Calculated properties

## Y₅AlSb₆ in R3
MACE-MPA-0 (machine-learned potential) results
bulk elastic modulus: 49 GPa

## BeZnI4 in I222
r2SCAN+D3(BJ) results
CBM effective mass: 0.71 mₑ

## Ba2Ag5LaSe5S in Cm, -1% biaxial strain in the (010) plane
r²SCAN results
wavenumber of the lowest-lying optical phonon at the Brillouin zone centre (negative if imaginary): 32.20 cm⁻¹
mean high-frequency relative permittivity: 7.036
directionally averaged long-wavelength refractive index: 2.653

## BaCaZn in I4mm
r²SCAN results
electrical resistivity at 300 K: 52 μΩ-cm

## LiSr₂CuAs₂ in P6̄m2
GGA-PBEsol results
bulk elastic modulus: 53 GPa

## InGa3Te2Se2 in R3m, +0.5% biaxial strain in the (0001) plane
DD-r2SCANH+SOC results
theoretical bandgap: 0.9 eV

## RhSn₂ in I4/mcm
optB88-vdW results
wavenumber of the lowest-lying optical phonon at the Brillouin zone centre (negative if imaginary): 75.39 cm⁻¹

## Ru₂As₃Bi in Pm
GGA-PBEsol results
volume per atom: 18 Å3/atom